Li2TiF6 (P42/mnm), (001) surface, 4.5 Å film | DFT (LDA) | ionization potential (IP) 8.41 eV
intermetallic Al2Au (No. 140), neutral Al antisite on the Au site, 24-site supercell, μ_Au at the Au-rich limit | PBE+D3 (remark: doubtful: it includes the strain energy of another functional's geometry) | formation energy E_f 0.82 eV
clinopyroxene CaFeSi2O6, N-for-O substitution (site 1 of 3), 8.33% N doping | DFT (PBEsol) | a-axis length 9.906 Å | unit-cell parameter b 8.823 Å | unit-cell edge length c 5.246 Å | mean shortest interatomic distance from the doping site 1.661 Å | relative change in mean atomic volume 0.213 %
ZnSnN2 (zinc tin nitride) (No. 29), (100) face, slab thickness = 11.8 Å | DFT (PBE) | surface formation energy 1.11 J/m2
intermetallic Li6LaYBi4 (No. 10), neutral interstitial Li, 24-atom supercell, referenced to the pure elements | DFT (PBE) | formation energy E_f 0.65 eV
Hf4C3N (No. 221), Ti-for-Hf substitution (next to 6 C), 1 out of 16 | DFT (r2SCAN) | ΔE_sub 0.45 eV
Ga2AlAs3 (gallium aluminum arsenide) (No. 6), neutral Al monovacancy (site 2 of 2), cell size N_atoms = 24 | DFT (PBE) | mean radial shift ⟨Δr⟩ of the defect's first neighbours (negative if inward) -0.133 Å | largest host-atom relaxation distance 0.199 Å
MgZn5O6 (magnesium zinc oxide) (No. 157) | PBE+D3 | direction-averaged hole mass mh (harmonic mean) 0.590 m0
zeta′-Au5Sn, Cd-for-Sn substitution, 1 out of 4 | DFT (r2SCAN) (remark: doubtful) | electronic density of states near the Fermi level (within about 0.4 eV) 0.305 states/eV per atom
MnVP2 (manganese vanadium phosphide) (No. 31), (010) face, slab thickness = 15.8 Å | DFT (PBE) (remark: doubtful) | vacuum work function 4.58 eV
ScAlN2 (scandium aluminum nitride) (No. 160), (11-20) face, slab thickness = 9.7 Å | DFT (LDA) | calculated band-gap energy 2.04 eV
HgTe (P3221), (10-10) surface, 5.5 Å film | WC (remark: doubtful: it includes the strain energy of another functional's geometry) | surface formation energy 0.57 J/m2
beta-Sn3N4 (No. 176), (0001) face, slab thickness = 3.4 Å | DFT (PBE) | CBM depth below vacuum 4.46 eV
Lu (P63/mmc), (0001) surface, 16.4 Å film | DFT (PBE) | average distance from each atom to its closest neighbor 3.385 Å | film thickness t from the outermost nuclear positions 13.65 Å | minimum distance between any two atoms 3.372 Å
In2NP (No. 156), (11-20) face, slab thickness = 3.9 Å | DFT (PBE) | calculated Eg (direct) 1.613 eV
Zn3CdO4 (zinc cadmium oxide) (No. 221) | DFT (PBEsol) | mean atomic volume 10.7 Å³/atom
Li2SeO4 (P21/c) | DFT (r2SCAN) (remark: doubtful) | direction-averaged hole mass mh (harmonic mean) 6.487 m0
Ge2SiN4 (No. 9), neutral N monovacancy (site 2 of 4), cell size N_atoms = 28 | revPBE+D3 | cell spin magnetic moment 1 μB | maximum atom-resolved spin moment 0.326 μB
Mo3S4Te2, 2D form | hybrid DFT (HSE06) (remark: doubtful) | CBM depth below vacuum 2.96 eV
YScTaNbO8 (No. 3) | hybrid DFT (HSE06) | calculated band-gap energy 5.26 eV
Si3C (No. 156), neutral Si antisite on the C site (site 1 of 3), cell size N_atoms = 36 | GFN1-xTB (tight binding) | electronic density of states near the Fermi level (within about 0.4 eV) 0.126 states/eV per atom
intermetallic TaW (No. 74) | EAM (force field) | mean atomic volume 16.8 Å³/atom
VGe3 (vanadium germanide) (No. 223), Si-for-Ge substitution, 1 out of 24 | SevenNet-0 (machine-learned potential) | ΔE_sub -0.13 eV
TiS2 (titanium sulfide) (No. 194), 2D form, 1-layer slab | PBE+D3(BJ) | average distance from each atom to its closest neighbor 2.436 Å | distance between the outermost atomic planes 3.027 Å | a-axis length 3.305 Å